First-principles data

| crystal | space group | case | method | distance from the Sr atom to its nearest neighbour, O (charge 0) [Å] | displacement of the Sr atom from the lattice site (charge 0) [Å] | distance from the Sr atom to its nearest neighbour, O (charge -1) [Å] | displacement of the Sr atom from the lattice site (charge -1) [Å] | distance from the Sr atom to its nearest neighbour, O (charge -2) [Å] | displacement of the Sr atom from the lattice site (charge -2) [Å] |
|---|---|---|---|---|---|---|---|---|---|
| ZrSiO$_4$ | No. 141 | strontium on the silicon site | r2SCAN meta-GGA | 2.20 | 0.83 | 2.16 | 0.83 | 2.16 | 0.91 |